Q: What does r2SCAN+rVV10 give for substitutional chromium on the titanium site (site 1 of 2) in D024 Pd3Ti in P6_3/mmc (substitution level 1/12)?
A: The substitution energy is 1.90 eV.